DFT results

We ran r2SCAN (VASP, relaxed, arrangements: 3) on C making the Si(0)-Si(+3)-O diffusion jump at the (110)-oriented Si/SiO2 boundary subjected to -6.0% strain (structural model A, entry no. 8: 2.34 Å Si-Si bond, 134° Si-O-Si angle) and found that its formation energy relative to the atom in crystalline Si is 0.299 eV and its energy change in the hop is 4.15 eV.